Computed values

Compound; System; Functional; Remark; N 1s binding energy (referenced to the vacuum level of the adsorbate-free surface, calibrated to one measured line) [eV]; ΔBE(N 1s) vs. the substrate peak [eV]
β-Si3N4(0001) with 6.0 NH2 and 6.0 NH per nm²; "surface N atom (bonded to H and Si, and to Ta of the adsorbate; accepting an H bond from N, donating an H bond to N; level with the adsorbate-free surface's top heavy atom) beside the adsorbed product of the step N-Ta(NtBu)(NEt2)2* + NH3 → N-Ta(NtBu)(NH2)(NEt2)* + HNEt2 (earlier: Ta(NtBu)(NEt2)3 binds at N-H and loses NEt2 as HNEt2), coverage 0.67 per nm²"; HSE06 ΔSCF on r²SCAN+rVV10 geometries; "its lab check passed, but had no case like this; the product may have lower forms"; 400.82; 0.39